Simulation summary

We ran r2SCAN meta-GGA on wurtzite ZnS with Cd on 41.7% of the cation sites (stress-free, one quasi-random Zn28Cd20S48 cell) (remark: not checked against measurements) and found that its ε11^S (static, ⊥ c) is 8.65, its static dielectric constant along c at fixed strain is 9.17, its in-plane optical dielectric constant (perpendicular to c) is 5.39 and its ε∞ (E ∥ c) is 5.50.
We ran r2SCAN meta-GGA on Cd-doped wurtzite ZnS with Cd on 33.3% of cation sites (fully relaxed Zn32Cd16S48 supercell, one special quasi-random structure) (remark: not checked against measurements) and found that its ε11^S (static, ⊥ c) is 8.58, its static dielectric constant along c at fixed strain is 9.12, its in-plane optical dielectric constant (perpendicular to c) is 5.39 and its ε∞ (E ∥ c) is 5.49.